r²SCAN+rVV10 predicts that SrPt4Bi12 (#204) has a σ_abs/V for a small spherical nanoparticle in water at λ = 400–700 nm of 15 μm²/μm³ and a σ_abs/V for a small spherical nanoparticle in water at λ = 700–1350 nm of 4.3 μm²/μm³.

DFT-r2SCAN predicts that ScZr2Al (#123) has a 11 component of the elastic stiffness tensor in Voigt notation of 137 GPa, a 12 component of the elastic stiffness tensor in Voigt notation of 71.4 GPa, a 13 component of the elastic stiffness tensor in Voigt notation of 63.3 GPa, a 33 component of the elastic stiffness tensor in Voigt notation of 132 GPa, a 44 component of the elastic stiffness tensor in Voigt notation of 65.1 GPa and a 66 component of the elastic stiffness tensor in Voigt notation of 48.9 GPa.

DFT-r2SCAN predicts that Ca3Pt2 (P-3m1) has a N(EF) of 0.36 per eV per atom.

DFT-r2SCAN gives Sc2PtSi2 (Immm) a plasma energy of 4.14 eV, a √⟨v_F²⟩ of 4.30 ×10⁵ m/s, a ρ·λ of 13.0 ×10⁻¹⁶ Ω m², a min. plasma freq. of 2.63 eV, a largest principal plasma frequency of 5.09 eV and a ρ0λ along the best axis of 8.85 ×10⁻¹⁶ Ω m².

DFT-r2SCAN predicts that SrCaZn3 (Cmcm) has an interband ε2 at 0.5 eV of 78, an interband ε2 at 0.75 eV of 34, an interband ε2 at 1 eV of 22, an interband ε2 at 1.25 eV of 21, an interband ε2 at 1.5 eV of 16 and an interband ε2 at 2 eV of 7.9.

DFT-r2SCAN predicts that Na3Sn2ClF6 (#167) has an energy offset between the first and second valence bands of 0.00 eV.

DFT-HSE06 gives NbNi2Te3 (#11) a computed Eg^SOC of 0.00 eV.

DFT-r2SCAN predicts that Ag (#166) has a compression modulus of 104 GPa. When Ag (fcc, Fm-3m) is measured, the bulk modulus is 100 GPa.